Calculated properties

polar o-phase HfO2 with Zr replacing 25% of the cations plane by plane, in adjacent cation planes normal to its a axis, uniform switching with interconversion of polar and spacer layers, Hf24Zr8O64 supercell, no external stress by DFT (LDA) (remark: the same calculation in r2SCAN+rVV10 missed its lab check; another path to the same state is lower; real films switch at far lower fields) -> intrinsic coercive field for forward switching, from the steepest slope of the energy path 22.6 MV/cm, intrinsic coercive field for backward switching, from the steepest slope of the energy path 22.6 MV/cm
SiClI3 adsorbate on NiSi2(111), Si-terminated by rev-vdW-DF2 -> ΔZPE of adsorption 0.01 eV, sum of net atomic Bader charges over the adsorbate -0.02 e, change in work function due to adsorption of one adsorbate per 1.15 nm² -0.01 eV, highest harmonic vibrational frequency of the adsorbate 536 cm⁻¹
free-standing rock-salt (Fm-3m) MgO(100) slab with 8 cation layers, 2×2 slab, coverage of 5 H2O per 35 Å² on each face by LDA on r²SCAN+rVV10 geometries (remark: not checked against measurements; some molecules are loosely bound and turn easily; sensitive to the arrangement of H) -> size of the vacuum-level shift from one face to the other 0.00 eV
amorphous SiO2 (densified), one triplet O2 molecule by transition-state theory on r²SCAN on r²SCAN+rVV10 geometries (remark: not checked against measurements; the glass is a bond-switching model; the search can miss sites where the gas takes an electron or reacts; uncertain by an order of magnitude or more; a real film may be far more permeable; in some cells a lower path may be missing) -> base-10 logarithm of the dilute-gas permeability P in mol/(m s Pa) at 25 °C, median across 5 cells -47.1, base-10 logarithm of the dilute-gas permeability P in mol/(m s Pa) at 200 °C, median across 5 cells -35.5, base-10 logarithm of the dilute-gas permeability P in mol/(m s Pa) at 400 °C, median across 5 cells -29.6, base-10 logarithm of the dilute-gas permeability P in mol/(m s Pa) at 900 °C, median across 5 cells -23.5
InP (F-43m) with Si on 3.7% of the In sites (7.3×10²⁰ cm⁻³), periodic array of neutral dopants, at the undoped r2SCAN+rVV10 lattice, no spin-orbit coupling by LAK on r²SCAN geometries (remark: the same calculation in HSE06 missed its lab check) -> calculated doping-induced band gap change between the host-like band edges -0.191 eV
clean (0001) facet of Ru, HfCl4 adsorbed on a full inhibitor layer of hexafluoroacetylacetone (enol) (bound by Hhfac → C5HO2F6* + ½ H2; 2.5 per nm²), cell footprint 1.57 nm², gas pressure set to 10 Pa by transition-state theory on optB88-vdW//r²SCAN+rVV10 (remark: not checked against measurements; with estimated vibrations) -> log10 θ_mol,eq (fractional, non-reactive) at 250 °C -8.7
previously adsorbate-free (110) face of InP loaded with 4.1 HF per square nanometer, removal of one surface atom as InF(g), in-plane supercell area: 1.47 nm2 by r²SCAN+rVV10 (remark: not checked against measurements; a rebuilt layer, which a real surface needn't reach; an upper bound) -> energy of removal at the most favourable site found, using surface ligands where any are needed 3.15 eV
regular Hf-O bond near the interface of monoclinic HfO2(001) on amorphous SiO2, 0.3 Å into the monoclinic HfO2 from interface 1, total charge 0, reaction: Hf-O + H2 → Hf-H + H-O by RPBE + transition-state theory with a kT/h prefactor (remark: one path at one site in one model; not checked against measurements) -> common logarithm of the forward rate coefficient in s⁻¹, with zero-point correction, at 125 °C -9.0, common logarithm of the forward rate coefficient in s⁻¹, with zero-point correction, at 400 °C 0.2, log10 of the ZPE-corrected reverse rate constant in s⁻¹ at 125 °C 7.1, log10 of the ZPE-corrected reverse rate constant in s⁻¹ at 400 °C 9.7
F⁻-induced Si–O scission of SiF3-OSi(NH2)3 (SiON cluster model) in water, explicit solvation by 3 further H2O, 1 mol dm⁻³ etchant, by an associative mechanism by ωB97M-V/SMD//B3LYP-D4 (remark: this method missed its lab check) -> electronic part (gas phase) of the Gibbs activation barrier at 25 °C 53.9 kJ/mol, continuum solvation term of the activation Gibbs energy ΔG‡ at 25 °C 3.6 kJ/mol, ZPE part of the Gibbs barrier (25 °C) -3.3 kJ/mol, thermal enthalpy term in the activation free energy at 25 °C 0.2 kJ/mol, entropic barrier −TΔS‡ at 25 °C -4.3 kJ/mol
amorphous Ta2O5, one H2 molecule by rev-vdW-DF2 on r²SCAN+rVV10 geometries (remark: not checked against measurements; a learned potential made the glass) -> median lowest-site insertion energy E_ins (5 cells, free-gas reference, negative = bound) -0.06 eV
a-HfO2 on monolayer MoS2, O atom (bonded to 1 H at 0.97 Å and 2 Hf at 2.10 to 2.17 Å; bonded to the added H; 1.1 Å into the amorphous HfO2 from the interface) at interstitial H (charge +1; 0.2 Å into the amorphous HfO2 from the interface) in a stack by r²SCAN ΔSCF on HSE06+D3(BJ) geometries (remark: atoms' shifts narrowly missed their lab check; one small model of the interface) -> O 1s core-level shift relative to the same atom in the defect-free structure 2.62 eV
gas-phase dissociative electron attachment e⁻ + tBuNHNH2 → CH3C(CH2)(CH3)NHNH2⁻ + H, parent molecule: tert-butylhydrazine by ωB97M-V//ωB97X-D3(BJ) (remark: not checked against measurements) -> thermochemical onset at 0 K 3.70 eV